DFT results

(100) BaNi2SnSb surface (No. 129), t_film = 9.0 Å; r²SCAN; ⟨dNN⟩ 2.656 angstrom; slab thickness between the outermost nuclei 7.129 angstrom; shortest interatomic distance d_min 2.473 angstrom
(100) Nb3N surface (No. 62), t_film = 11.0 Å; r²SCAN; ⟨dNN⟩ 2.137 angstrom; slab thickness between the outermost nuclei 9.640 angstrom; shortest interatomic distance d_min 2.100 angstrom
(11-20) Sc4SnC2Se surface (No. 187), t_film = 8.5 Å; r²SCAN; ⟨dNN⟩ 2.358 angstrom; slab thickness between the outermost nuclei 8.078 angstrom; shortest interatomic distance d_min 2.129 angstrom
(11-20) MgPbS2 surface (No. 166), t_film = 3.9 Å; HSE; ⟨dNN⟩ 2.493 angstrom; slab thickness between the outermost nuclei 2.044 angstrom; shortest interatomic distance d_min 2.436 angstrom
(311) L12 Fe3Pt surface (No. 221), t_film = 4.4 Å; r²SCAN; ⟨dNN⟩ 2.490 angstrom; slab thickness between the outermost nuclei 3.564 angstrom; shortest interatomic distance d_min 2.463 angstrom
(010) Rb2Si2Se5 surface (No. 15), t_film = 8.0 Å; GGA-PBEsol; ⟨dNN⟩ 2.494 angstrom; slab thickness between the outermost nuclei 7.119 angstrom; shortest interatomic distance d_min 2.175 angstrom
(010) Ba2ZnSn surface (No. 11), t_film = 12.0 Å; r²SCAN; ⟨dNN⟩ 3.151 angstrom; slab thickness between the outermost nuclei 9.857 angstrom; shortest interatomic distance d_min 2.822 angstrom
ZrNiGe (Pnma), (100) surface, 13.0 Å film; r²SCAN; ⟨dNN⟩ 2.481 angstrom; slab thickness between the outermost nuclei 12.66 angstrom; shortest interatomic distance d_min 2.300 angstrom
Ti2ZnN (P63/mmc), (10-10) surface, 7.8 Å film; r²SCAN; ⟨dNN⟩ 2.168 angstrom; slab thickness between the outermost nuclei 6.410 angstrom; shortest interatomic distance d_min 2.029 angstrom
(110) ZrRuSb surface (No. 216), t_film = 11.1 Å; r²SCAN; ⟨dNN⟩ 2.635 angstrom; slab thickness between the outermost nuclei 8.915 angstrom; shortest interatomic distance d_min 2.547 angstrom
InGeS3 (No. 162), 2D form, 2-layer; HSE06+D3; ⟨dNN⟩ 2.307 angstrom; distance between the outermost atomic planes 10.11 angstrom; average interlayer distance d 6.748 angstrom
(11-20) β-tin telluride surface, t_film = 4.4 Å; GGA-PBEsol; ⟨dNN⟩ 2.934 angstrom; slab thickness between the outermost nuclei 2.203 angstrom; shortest interatomic distance d_min 2.934 angstrom
TaSn2SSe5 (No. 8), 2D form, 2-layer; r²SCAN+D3(BJ); ⟨dNN⟩ 2.592 angstrom; distance between the outermost atomic planes 9.554 angstrom; average interlayer distance d 6.177 angstrom
(001) Fe2Co surface (No. 69), t_film = 5.9 Å; GGA-PBEsol; ⟨dNN⟩ 2.391 angstrom; slab thickness between the outermost nuclei 3.886 angstrom; shortest interatomic distance d_min 2.391 angstrom
(010) Pb2SnS3 surface (No. 44), t_film = 8.8 Å; HSE; ⟨dNN⟩ 2.798 angstrom; slab thickness between the outermost nuclei 5.690 angstrom; shortest interatomic distance d_min 2.781 angstrom
HfPt2, (101) film, about 13 Å thick ({301} on the underlying tetragonal axes), with Cu for the outermost Pt; GGA-PBEsol; ⟨dNN⟩ 2.660 angstrom; distance between the outermost atomic planes 11.16 angstrom; distance from a substituent to the closest unsubstituted atom of the slab 2.540 angstrom
(100) CdHg2SeTe2 surface (No. 44), t_film = 6.8 Å; r²SCAN; ⟨dNN⟩ 2.719 angstrom; slab thickness between the outermost nuclei 5.086 angstrom; shortest interatomic distance d_min 2.610 angstrom
(001) PdTeI surface (No. 131), t_film = 5.6 Å; r²SCAN; ⟨dNN⟩ 2.637 angstrom; slab thickness between the outermost nuclei 2.995 angstrom; shortest interatomic distance d_min 2.588 angstrom
Ru2PtGa3, (010) film, about 13 Å thick ({110} on the underlying cubic axes), with Fe for the outermost Ru; GGA-PBEsol; ⟨dNN⟩ 2.564 angstrom; distance between the outermost atomic planes 10.87 angstrom; distance from a substituent to the closest unsubstituted atom of the slab 2.504 angstrom
BeZnTe2, (010)-oriented slab, t_film ≈ 8 Å, surface ∥ parent {11-20}_hex, S replacing the outermost Te; GGA-PBEsol; ⟨dNN⟩ 2.278 angstrom; distance between the outermost atomic planes 6.212 angstrom; distance from a substituent to the closest unsubstituted atom of the slab 1.993 angstrom
(100) W7Mo5 surface (No. 12), t_film = 13.3 Å; r²SCAN; ⟨dNN⟩ 2.684 angstrom; slab thickness between the outermost nuclei 11.03 angstrom; shortest interatomic distance d_min 2.651 angstrom
(110) VMn2Zn surface (No. 123), t_film = 4.1 Å; GGA-PBEsol (remark: doubtful); ⟨dNN⟩ 2.379 angstrom; slab thickness between the outermost nuclei 2.715 angstrom; shortest interatomic distance d_min 2.309 angstrom
(110) ScAuZnIn surface (No. 216), t_film = 4.7 Å; r²SCAN; ⟨dNN⟩ 2.841 angstrom; slab thickness between the outermost nuclei 3.134 angstrom; shortest interatomic distance d_min 2.759 angstrom
Cs2Zn2STe2 (C2/m), (110) surface, 12.4 Å film; HSE; ⟨dNN⟩ 2.701 angstrom; slab thickness between the outermost nuclei 12.03 angstrom; shortest interatomic distance d_min 2.242 angstrom